Task: estimate the r²SCAN+SOC result for MgSbSeSI (space group C2/m).
Answer: mixing energy relative to MgSbSe2I and MgSbS2I in the C2/m structure 2.552 meV per atom